Computed values

Crystal & Symmetry & Method & Result \\
\hline
C24H24N2O8 & P-1 & r²SCAN+rVV10 shifted to the HSE06 gap & onset of direct absorption at 1 per μm 3.32 eV; calculated onset above band gap 0.07 eV; onset of direct absorption at 10 per μm 3.52 eV; direct absorption at 589 nm 0.00 per μm; efficiency of an ideal solar cell 0.5 μm thick by direct absorption 2.0 % \\
As$_{3}$SeZr$_{2}$ & P4mm & DFT-r2SCAN & permittivity at 633 nm (ε1) 9.5; permittivity at 633 nm (ε2) 20 \\